crystal, space group, method, result
tetragonal Ag2SrSe2, "I4/mmm, #139", PET-OMAD-S+D3(BJ) (machine-learned potential), elastic modulus C44 20.60 GPa; isotropic Poisson ratio (VRH) 0.303; aggregate compressional wave velocity V_P 3.637 km s⁻¹; transverse sound velocity v_t of the polycrystalline aggregate 1.933 km s⁻¹; Debye temperature from elastic constants 231.5 K
tetragonal Cd2GeSiP4, "I-4, #82", PET-OMAD-S (machine-learned potential), elastic modulus C44 46.17 GPa; isotropic Poisson ratio (VRH) 0.298; aggregate compressional wave velocity V_P 5.343 km s⁻¹; transverse sound velocity v_t of the polycrystalline aggregate 2.867 km s⁻¹; Debye temperature from elastic constants 342.7 K
Ag5AuCu2, I4/mmm, MACE-MPA-0 (machine-learned potential), elastic modulus C44 44.54 GPa; isotropic Poisson ratio (VRH) 0.356; aggregate compressional wave velocity V_P 3.566 km s⁻¹; transverse sound velocity v_t of the polycrystalline aggregate 1.686 km s⁻¹; Debye temperature from elastic constants 221.5 K
rhombohedral AlBiO3, "R3c, #161", PET-OMAD-S (machine-learned potential), elastic modulus C44 64.32 GPa; isotropic Poisson ratio (VRH) 0.269; aggregate compressional wave velocity V_P 5.259 km s⁻¹; transverse sound velocity v_t of the polycrystalline aggregate 2.958 km s⁻¹; Debye temperature from elastic constants 440.3 K
tetragonal In4NP2As, "P-4m2, #115", GFN1-xTB (tight binding), elastic modulus C44 23.31 GPa; isotropic Poisson ratio (VRH) 0.356; empirical-model Hv 3.073 GPa; aggregate compressional wave velocity V_P 4.181 km s⁻¹; transverse sound velocity v_t of the polycrystalline aggregate 1.974 km s⁻¹; Debye temperature from elastic constants 228.5 K
trigonal Zn2BeSeTe2, "P3m1, #156", PET-OMat-S+D3(BJ) (machine-learned potential), elastic modulus C44 23.63 GPa; isotropic Poisson ratio (VRH) 0.281; aggregate compressional wave velocity V_P 4.186 km s⁻¹; transverse sound velocity v_t of the polycrystalline aggregate 2.309 km s⁻¹; Debye temperature from elastic constants 265.1 K
tetragonal LiAuZr, "I4mm, #107", DFT (PBEsol), elastic modulus C44 35.99 GPa; isotropic Poisson ratio (VRH) 0.405
rhombohedral La4Ba3O9, "R32, #155", SevenNet-l3i5 (machine-learned potential), elastic modulus C44 24.12 GPa; isotropic Poisson ratio (VRH) 0.332; aggregate compressional wave velocity V_P 4.747 km s⁻¹; transverse sound velocity v_t of the polycrystalline aggregate 2.383 km s⁻¹; Debye temperature from elastic constants 292.5 K
tetragonal Sb3O4Br, "P4/mmm, #123", MACE-MPA-0 (machine-learned potential), elastic modulus C44 7.52 GPa; isotropic Poisson ratio (VRH) 0.301; aggregate compressional wave velocity V_P 3.642 km s⁻¹; transverse sound velocity v_t of the polycrystalline aggregate 1.942 km s⁻¹; Debye temperature from elastic constants 251.0 K
tetragonal Co2ZrBSi, "I4mm, #107", SevenNet-l3i5 (machine-learned potential), elastic modulus C44 80.97 GPa; isotropic Poisson ratio (VRH) 0.333; aggregate compressional wave velocity V_P 6.780 km s⁻¹; transverse sound velocity v_t of the polycrystalline aggregate 3.394 km s⁻¹; Debye temperature from elastic constants 497.1 K
Ga5P2AsSb2, R3m, MACE-MPA-0 (machine-learned potential), elastic modulus C44 27.78 GPa; isotropic Poisson ratio (VRH) 0.284; empirical-model Hv 4.571 GPa; aggregate compressional wave velocity V_P 4.534 km s⁻¹; transverse sound velocity v_t of the polycrystalline aggregate 2.491 km s⁻¹; Debye temperature from elastic constants 283.4 K
rhombohedral In3B2NP4, "R3m, #160", PET-MAD-S 1.6 (machine-learned potential), elastic modulus C44 48.15 GPa; isotropic Poisson ratio (VRH) 0.278; empirical-model Hv 7.490 GPa; aggregate compressional wave velocity V_P 5.823 km s⁻¹; transverse sound velocity v_t of the polycrystalline aggregate 3.229 km s⁻¹; Debye temperature from elastic constants 411.7 K
rhombohedral NbRb3Se3Te, "R3m, #160", MACE-MPA-0 (machine-learned potential), elastic modulus C44 11.04 GPa; isotropic Poisson ratio (VRH) 0.352; aggregate compressional wave velocity V_P 2.415 km s⁻¹; transverse sound velocity v_t of the polycrystalline aggregate 1.153 km s⁻¹; Debye temperature from elastic constants 114.1 K
trigonal Hg6SSeTe4, "P3m1, #156", DFT (PBEsol), elastic modulus C44 11.48 GPa; isotropic Poisson ratio (VRH) 0.364; aggregate compressional wave velocity V_P 2.801 km s⁻¹; transverse sound velocity v_t of the polycrystalline aggregate 1.295 km s⁻¹; Debye temperature from elastic constants 136.9 K
tetragonal Ag2MgSiS4, "P-42m, #111", PET-OMAD-S (machine-learned potential), elastic modulus C44 25.87 GPa; isotropic Poisson ratio (VRH) 0.362; aggregate compressional wave velocity V_P 4.806 km s⁻¹; transverse sound velocity v_t of the polycrystalline aggregate 2.232 km s⁻¹; Debye temperature from elastic constants 270.8 K
rhombohedral Ca2RbO6At, "R-3, #148", PET-MAD-S 1.6 (machine-learned potential), elastic modulus C44 26.25 GPa; isotropic Poisson ratio (VRH) 0.293; aggregate compressional wave velocity V_P 4.535 km s⁻¹; transverse sound velocity v_t of the polycrystalline aggregate 2.455 km s⁻¹; Debye temperature from elastic constants 317.2 K
trigonal Au9Pd2Li, "P-3m1, #164", PET-OMat-S (machine-learned potential), elastic modulus C44 19.39 GPa; isotropic Poisson ratio (VRH) 0.413; aggregate compressional wave velocity V_P 3.132 km s⁻¹; transverse sound velocity v_t of the polycrystalline aggregate 1.208 km s⁻¹; Debye temperature from elastic constants 158.2 K
cubic Y4C3, "I-43d, #220", DFT (PBEsol), elastic modulus C44 28.86 GPa; isotropic Poisson ratio (VRH) 0.338; aggregate compressional wave velocity V_P 4.820 km s⁻¹; transverse sound velocity v_t of the polycrystalline aggregate 2.384 km s⁻¹; Debye temperature from elastic constants 311.0 K
Cd7S2Se2Te3, R3m, PET-OMat-S+D3(BJ) (machine-learned potential), elastic modulus C44 10.82 GPa; isotropic Poisson ratio (VRH) 0.369; aggregate compressional wave velocity V_P 3.419 km s⁻¹; transverse sound velocity v_t of the polycrystalline aggregate 1.557 km s⁻¹; Debye temperature from elastic constants 168.0 K
rhombohedral GdFClI, "R3m, #160", rVV10, elastic modulus C44 7.71 GPa; largest on-site spin moment 6.876 μ_B; isotropic Poisson ratio (VRH) 0.299
rhombohedral KO3At, "R3c, #161", PET-MAD-S 1.6 (machine-learned potential), elastic modulus C44 16.55 GPa; isotropic Poisson ratio (VRH) 0.323; aggregate compressional wave velocity V_P 3.259 km s⁻¹; transverse sound velocity v_t of the polycrystalline aggregate 1.667 km s⁻¹; Debye temperature from elastic constants 215.9 K
hexagonal BaSb, "P-6m2, #187", PET-OMAD-S (machine-learned potential), elastic modulus C44 16.78 GPa; isotropic Poisson ratio (VRH) 0.293; aggregate compressional wave velocity V_P 3.001 km s⁻¹; transverse sound velocity v_t of the polycrystalline aggregate 1.623 km s⁻¹; Debye temperature from elastic constants 155.9 K
Ge4Sn, R3m, MACE-MPA-0 (machine-learned potential), elastic modulus C44 26.17 GPa; isotropic Poisson ratio (VRH) 0.299; empirical-model Hv 4.427 GPa; aggregate compressional wave velocity V_P 4.387 km s⁻¹; transverse sound velocity v_t of the polycrystalline aggregate 2.350 km s⁻¹; Debye temperature from elastic constants 265.1 K
rhombohedral LaKSTe, "R3m, #160", PET-MAD-S 1.6 (machine-learned potential), elastic modulus C44 20.27 GPa; isotropic Poisson ratio (VRH) 0.243; aggregate compressional wave velocity V_P 3.743 km s⁻¹; transverse sound velocity v_t of the polycrystalline aggregate 2.180 km s⁻¹; Debye temperature from elastic constants 223.2 K